compound  symmetry  theory  298 K rms displacement ⟨u_c²⟩^(1/2) of magnesium atoms [angstrom]  rms displacement of Mg perpendicular to c at 298 K [angstrom]  298 K rms displacement ⟨u_c²⟩^(1/2) of manganese atoms [angstrom]  rms displacement of Mn perpendicular to c at 298 K [angstrom]  298 K rms displacement ⟨u_c²⟩^(1/2) of fluorine atoms [angstrom]  rms displacement of F perpendicular to c at 298 K [angstrom]
Mg2MnF6 (magnesium manganese fluoride)  P-31m  r²SCAN+U  0.094  0.077  0.078  0.082  0.101  0.094